{"compound": "orthorhombic ZnNi₅", "space_group": "Cmmm", "method": "MS-B86bl", "net magnetization [Bohr magnetons per atom]": 0.42}
{"compound": "D019 Mn₃Sn", "method": "PBEsol+SOC", "net magnetization [Bohr magnetons per atom]": 2.43}